{"compound": "cubic potassium metaniobate", "method": "PBE", "calculated E_gap [eV]": 1.5}
{"compound": "ordered PbSe₀.₂Te₀.₈", "space_group": "No. 166", "method": "HSE06", "calculated E_gap [eV]": 1.0}
{"compound": "CoNiSi₄", "space_group": "No. 227", "method": "PBE", "calculated E_gap [eV]": 0.0}
{"compound": "NbW3S3Se5", "space_group": "Cm", "method": "r2SCAN+rVV10", "calculated E_gap [eV]": 0.0}
{"compound": "PbCdGeS₄", "space_group": "No. 82", "method": "HSE06@PBE", "calculated E_gap [eV]": 2.8}
{"compound": "ordered Ge₀.₅Sn₀.₅O₂", "space_group": "No. 65", "method": "PBE", "calculated E_gap [eV]": 0.7}
{"compound": "PbHgSSe", "space_group": "No. 160", "method": "LAK", "calculated E_gap [eV]": 0.7}
{"compound": "La₂NiTiO₆", "space_group": "No. 123", "method": "AM05", "calculated E_gap [eV]": 0.0}
{"compound": "K5AuPSb", "space_group": "P63mc", "method": "HSE06@PBE", "calculated E_gap [eV]": 1.4}
{"compound": "wurtzite gallium mononitride", "system": "ε_biax = -1.5% in the (0001) plane", "method": "HSE06@PBE", "calculated E_gap [eV]": 3.3, "expt.": "unstrained GaN (P63mc): band gap 3.5 eV (bulk)"}
{"compound": "MgInAlO₄", "space_group": "No. 160", "system": "+1% uniaxial deformation along [1-100]", "method": "HSE06+D4", "calculated E_gap [eV]": 4.0}
{"compound": "chalcopyrite CuGaSe2", "space_group": "I-42d", "method": "PBEsol", "calculated E_gap [eV]": 0.2, "expt.": "band gap 1.6 eV"}
{"compound": "HfNbN₂", "space_group": "No. 123", "method": "r²SCAN", "calculated E_gap [eV]": 0.0}
{"compound": "RbNaHI", "space_group": "No. 99", "system": "+1% uniaxial deformation along [001]", "method": "PBE+D3(BJ)", "calculated E_gap [eV]": 3.4}
{"compound": "ordered ZnS₀.₅Se₀.₅", "space_group": "No. 115", "method": "WC", "calculated E_gap [eV]": 1.5}
{"compound": "Hg₄GaVO₈", "space_group": "No. 22", "method": "PBE+D3(BJ)", "calculated E_gap [eV]": 0.8}